{"formula": "orthorhombic Sr-Ir-In compound SrIrIn4", "sg": "No. 51", "xc": "r²SCAN", "⟨ε_2^inter⟩ (800–2500 nm)": 20}
{"formula": "SrZnSi", "sg": "P63/mmc", "xc": "r²SCAN", "average partial charge on strontium by Bader partitioning [e]": 1.39, "average partial charge on zinc by Bader partitioning [e]": -0.26, "average partial charge on silicon by Bader partitioning [e]": -1.13}
{"formula": "CaMgCo2Ge2", "sg": "P-3m1", "xc": "r²SCAN", "calcium 3d density of states at the Fermi energy per eV per calcium atom": 0.25, "cobalt 3d density of states at the Fermi energy per eV per cobalt atom": 0.84, "germanium 4s density of states at the Fermi energy per eV per germanium atom": 0.025, "germanium 4p density of states at the Fermi energy per eV per germanium atom": 0.31}
{"formula": "cubic copper zirconium selenide CuZr4Se8", "sg": "No. 216", "xc": "r²SCAN", "copper 3d density of states at the Fermi energy per eV per copper atom": 0.041, "zirconium 4d density of states at the Fermi energy per eV per zirconium atom": 0.79, "selenium 4p density of states at the Fermi energy per eV per selenium atom": 0.077}
{"formula": "hexagonal hafnium tin boride Hf2SnB", "sg": "No. 194", "xc": "r²SCAN", "reflectivity at 450 nm [%]": 49, "reflectivity at 550 nm [%]": 48, "reflectivity at 633 nm [%]": 50, "reflectivity at 650 nm [%]": 50}
{"formula": "tetragonal Sr4La2Sb3O2", "sg": "No. 139", "xc": "r²SCAN+rVV10", "mean Bader atomic volume of strontium [Å³]": 19.2, "mean Bader atomic volume of lanthanum [Å³]": 26.0, "mean Bader atomic volume of antimony [Å³]": 52.3, "mean Bader atomic volume of oxygen [Å³]": 16.9}
{"formula": "hexagonal lanthanum oxysulfide", "sg": "No. 194", "xc": "r²SCAN + spin-orbit coupling", "valence-band spin-splitting energy [meV]": 0.00, "spin-splitting coefficient α_VB [eV Å]": 0.00, "conduction-band spin splitting [meV]": 0.00, "conduction-band spin-splitting coefficient α [eV Å]": 0.00}
{"formula": "rhombohedral hafnium disulfide", "sg": "No. 166", "xc": "r²SCAN+rVV10", "hafnium 5d occupation number per atom": 2.6, "sulfur 3p occupation number per atom": 4.6, "sulfur 3p band centre (filled states only, valence band top at zero) [eV]": -2.41}